{"formula": "bare RuAl(110) surface", "case": "N atom (in C2H5N; bonded to 2 C, and to Al and Ru of the surface) of reacted Ta(NMe2)5 (split into C8H24N4Ta (on Al and Ru), C2H5N (on Al and Ru) and H (on Ru)), coverage 1.00 per nm²", "xc": "r²SCAN+rVV10", "remark": "other products may be lower", "shortest N-C bond distance [Å]": 1.39, "maximum N–C bond length [Å]": 1.46, "adsorbate–surface N–Al bond length [Å]": 2.04, "adsorbate–surface N–Ru bond length [Å]": 2.15, "height relative to the topmost heavy atom of the surface before adsorption [Å]": 1.8}
{"formula": "clean monoclinic HfO2(-111) surface", "case": "N atom (bonded to 2 C and Hf; one of 2 alike) of intact adsorbed Hf(NEtMe)4, coverage 0.76 per nm²", "xc": "r²SCAN+rVV10", "shortest N-C bond distance [Å]": 1.45, "maximum N–C bond length [Å]": 1.46, "nitrogen–hafnium bond length [Å]": 2.09, "height relative to the topmost heavy atom of the surface before adsorption [Å]": 2.7}
{"formula": "Ru(0001), with a full layer of H in fcc hollows", "case": "N atom (in C8H25N4Ti, which has no bond to the surface; bonded to 2 C and Ti; one of 3 alike) of reacted Ti(NMe2)4 (turned into C8H25N4Ti (with H from the slab, with no bond to the surface)), coverage 0.99 per nm²", "xc": "r²SCAN+rVV10", "remark": "other products may be lower", "shortest N-C bond distance [Å]": 1.44, "maximum N–C bond length [Å]": 1.45, "nitrogen–titanium bond length [Å]": 1.87, "height relative to the topmost heavy atom of the surface before adsorption [Å]": 5.0}
{"formula": "clean surface of InGaZnO4 in the amorphous phase", "case": "N atom (bonded to 2 C and Ti, and to Zn of the surface) of intact adsorbed Ti(NMe2)4, coverage 0.86 per nm²", "xc": "r²SCAN+rVV10", "remark": "one small patch, and a learned potential made the glass; at best metastable, as a reacted form is lower", "shortest N-C bond distance [Å]": 1.47, "maximum N–C bond length [Å]": 1.48, "nitrogen–titanium bond length [Å]": 2.11, "adsorbate–surface N–Zn bond length [Å]": 2.03, "height relative to the topmost heavy atom of the surface before adsorption [Å]": 0.5}